First-principles data

TaTiN2 (space group P321, No. 150) / HSE / density of states within about 0.4 eV of the Fermi level 0.255 states/eV per atom